[r²SCAN with HSE06 band edges] chalcopyrite GaAs0.5P0.5, O on the P site, at the chemical potential limit most favorable to the defect: defect formation energy at the valence band maximum (q = +1) = 1.30 eV, defect formation energy at the valence band maximum (q = 0) = 2.37 eV, defect formation energy at the valence band maximum (q = -1) = 3.80 eV
[HSE06] Ba1 Mg2 O7 Ti2(110) surface (space group Imm2, #44), top layer half a layer of O, then MgO, from the bulk band edges: ionization potential (IP) = 7.07 eV
[r²SCAN] Cd1 Hg2(001) surface (space group I4/mmm, #139), top layer Hg, then Cd: out-of-plane displacement of outer mercury atoms (positive away from the slab centre) = 0.30 angstrom
[HSE06] B1 O8 P1 Pb4 (space group P2_1/c, #14), H interstitial: E(+1/−1) - E_VBM = 2.67 eV, E_CBM - E(+1/−1) = 1.24 eV
[r²SCAN] S3 Y2(100) surface (space group Pnma, #62), top layer S, then Y and S, from the bulk band edges: electron affinity χ = 4.74 eV
[r²SCAN] K2HgO2 (space group I4/mmm), (110) surface, ending in K2HgO2 over K2HgO2, from the bulk band edges: electron affinity χ = 1.83 eV
[r²SCAN with HSE06 band edges] Rh2O3(II)-type Al2O3, Ti on the Al site: zero-phonon transition energy for hole capture by the q = 0 defect = 4.18 eV, reorganization energy for hole capture by the q = 0 defect = 1.11 eV, mean phonon energy Eph for capture of a hole by the 0 charge state = 86 meV, lower limit on the Huang–Rhys factor for hole capture by a center of charge 0 = 12.9, classical activation energy for non-radiative capture of a hole by the defect with charge 0 = 2.13 eV, peak photon energy emitted if hole capture by the 0 charge state is radiative = 3.07 eV
[r²SCAN] Y0.25Ca1.75Ru2O7 (space group Fd-3m), random alloy: alloy mixing energy E_mix = -13.0 meV atom⁻¹, Ω (regular solution model) = -0.654 eV per shared site, total spin moment per atom = 0.00 μ_B/atom, mass density = 5.10 g/cm³, volume in excess of the Vegard's law prediction = 0.0 %
[HSE06] Cs2KFeF6 (space group Fm-3m), (110) surface, ending in 2 F over Cs2KFeF2, from the bulk band edges: electron affinity χ = 2.88 eV
[r²SCAN+rVV10] Ag1 Al5 Se8(100) surface (space group P-42m, #111), top layer half a layer of AgAl2, then 2 Se: out-of-plane displacement of outer silver atoms (positive away from the slab centre) = -1.57 angstrom
[r²SCAN with HSE06 band edges] Rb2WO4 (space group C2/m), Co on W's site: E(+1/0) - E_VBM = 1.31 eV, E_CBM - E(+1/0) = 4.86 eV, E(0/−1) - E_VBM = 3.26 eV, E_CBM - E(0/−1) = 2.92 eV, E(−1/−2) - E_VBM = 4.79 eV, E_CBM - E(−1/−2) = 1.38 eV
[r²SCAN with HSE06 band edges] Ca3 Ga2 N4 (space group C2/c, #15), Li on the Ca site, Wyckoff position 4e (0, 0.1, 0.25), at the chemical potential limit most favorable to the defect: defect formation energy at mid-gap = 0.58 eV
[r²SCAN+rVV10] C8H8Br2CoN2S2(010) surface (space group C2/c, #15), top layer 2 Br, then 4 H: filled surface-state level above Ev = 0.34 eV, half the trace of the surface stress tensor (tensile positive) = 0.2 N/m
[r²SCAN+rVV10 with HSE06 band edges] Cl2 Re3 Se4 Tl1 (space group P-1, #2), Se monovacancy, lattice site 2i, frac. coords [0.46, 0.86, 0.9]: emission bandwidth at 300 K for electron capture by a center of charge +1 = 0.24 eV
[r²SCAN] B2 MnRh(110) surface, top layer MnRh, then MnRh: half the trace of the surface stress tensor (tensile positive) = 2.2 N/m
[HSE06] HgCd2SeS2 (space group Cmc21), (100) surface, ending in HgSe over CdS, from the bulk band edges: ionization potential (IP) = 6.27 eV